DFT results

formula & space group & functional & remark & calculated band gap [eV] & observed \\
\hline
YPO$_4$ & Cmcm & r2SCAN meta-GGA & - & 6.44 & YPO4 (I41/amd): band gap = 8.1 eV \\
C$_7$H$_7$N$_3$O$_3$ & Pmn2$_1$ & HSE06 hybrid DFT & - & 3.42 & - \\
Cs3LuSb2O6 & P-3m1 & HSE06 hybrid DFT & - & 3.70 & - \\
Y$_6$InGe$_2$Se$_3$ & C2/m & r2SCAN+rVV10 & - & 0.00 & - \\
Na$_5$Ni$_2$(CO$_3$)$_2$(PO$_4$)$_2$ & Pm & HSE06 hybrid DFT & - & 1.21 & - \\
Fr$_2$BiCuCl$_6$ & Fm$\bar{3}$m & HSE06 hybrid DFT & - & 2.10 & - \\
CrRu3 & Pmm2 & HSE06 hybrid DFT & - & 0.00 & - \\
NaLiFe(PO$_4$)F & Pnma & HSE06 hybrid DFT & - & 3.55 & - \\
Fr2RuF6 & P-3m1 & HSE06 hybrid DFT & - & 2.48 & - \\
MgSi(BO$_3$)$_2$ & R$\bar{3}$ & HSE06 hybrid DFT & - & 7.80 & - \\
Na$_3$CeAc$_2$Se$_6$ & C2/m & HSE06 hybrid DFT & - & 3.01 & - \\
NbCrSi & P$\bar{6}$2m & r2SCAN meta-GGA & - & 0.00 & - \\
VMo$_2$Rh$_3$ & Cmmm & r2SCAN meta-GGA & - & 0.00 & - \\
Rb$_3$Mn$_2$Br$_2$Cl$_5$ & I4/mmm & HSE06 hybrid DFT & - & 5.22 & - \\
Cu$_2$HgS & I$\bar{4}$2d & HSE06 hybrid DFT & - & 1.39 & - \\
LaNdOs$_2$P$_2$O$_2$ & P4mm & HSE06 hybrid DFT & 4f levels left out & 0.00 & - \\
Cu$_5$SnAs & P4/mmm & r2SCAN meta-GGA & - & 0.00 & - \\
EuTiO$_3$Br & C2/m & r2SCAN meta-GGA & - & 0.28 & - \\
MgPaI$_6$ & C2/m & HSE06 hybrid DFT & - & 2.94 & - \\
PtCuAu$_3$ & C2/c & HSE06 hybrid DFT & - & 0.00 & - \\
Rb$_3$SrNi$_2$F$_9$ & P$\bar{3}$m1 & r2SCAN+U & - & 5.41 & - \\
La(HSO$_4$)$_3$ & P6$_3$ & HSE06 hybrid DFT & - & 7.66 & - \\
Cr$_2$Ti$_4$O$_{11}$ & P$\bar{1}$ & HSE06 hybrid DFT & - & 2.84 & - \\
CuScSnTeSe$_2$ & Cmcm & HSE06 hybrid DFT & - & 0.38 & - \\